First-principles data

formula & symmetry & system & theory & remark & result \\
\hline
orthorhombic Hf0.5Zr0.5O2(100) on amorphous SiO2 & - & Zr atom (bonded to 7 O at 1.99 to 2.71 Å; 6.9 Å from the defect's centre; 1.3 Å into the orthorhombic Hf0.5Zr0.5O2 from the interface) at interstitial H (charge +1; 1.0 Å into the amorphous SiO2 from the interface) in a stack & HSE06 ΔSCF & atoms' shifts narrowly missed their lab check; one small model of the interface; the alloy is an ordered stand-in & core-level Zr 3d binding-energy shift (relative to the mean line inside the orthorhombic Hf0.5Zr0.5O2 without the defect) 0.33 eV \\
amorphous SiO$_2$ with an amorphous ZrO$_2$ overlayer & - & Zr atom (bonded to 5 O at 1.94 to 2.24 Å and 1 Si at 2.88 Å; 2.0 Å from the defect's centre; 1.3 Å into the amorphous ZrO2 from the interface) at an O vacancy (charge 0; 0.3 Å into the amorphous ZrO2 from the interface) in a stack & HSE06 ΔSCF & atoms' shifts narrowly missed their lab check; one small model of the interface & core-level Zr 3d binding-energy shift (relative to the same atom without the defect) -0.32 eV \\
o-Hf$_{0.5}$Zr$_{0.5}$O$_2$ layer with a TiN(111) electrode on each side & - & Zr atom (bonded to 3 N at 2.21 to 2.26 Å and 1 O at 2.35 Å; 0.2 Å from the defect's centre; in the electrode's outer plane that the polarization points towards) at a Ti vacancy (in the electrode's outer plane that the polarization points towards) in a stack & r2SCAN ΔSCF & atoms' shifts narrowly missed their lab check; one small model of the interface; atoms move off their sites; the stack's own moments are left out; without the defect, a final state screened by an electron from the metal, up to 1 eV under the poorly screened one & core-level Zr 3d binding-energy shift (relative to the same atom without the defect) -1.55 eV \\
A-La$_2$O$_3$ & - & Zr-Al pair (Zr$_\text{La}$–Al$_\text{La}$), charge +1, atom: Zr with 6 O at 2.11 to 2.22 Å, part of the defect & HSE06 ΔSCF on r2SCAN geometries & such values missed their lab check, which had only other elements & core-level Zr 3d binding-energy shift (relative to Zr on La's site at charge +1) 0.02 eV \\
ordered Hf$_{0.5}$Zr$_{0.5}$O$_2$ & Pc, monoclinic & Ga-C pair (Ga$_\text{Hf}$–C$_\text{O}$), polar orthorhombic phase, Hf and Zr in alternate (001) planes, charge -3, on the O site with 2 Hf at 2.12 to 2.24 Å and 2 Zr at 2.15 to 2.26 Å, atom: Zr with 6 O at 2.11 to 2.30 Å and 1 C at 2.15 Å, 2.2 Å from the defect & HSE06 ΔSCF on r2SCAN geometries & such values missed their lab check, which had only other elements & core-level Zr 3d binding-energy shift (relative to the perfect crystal) -1.84 eV \\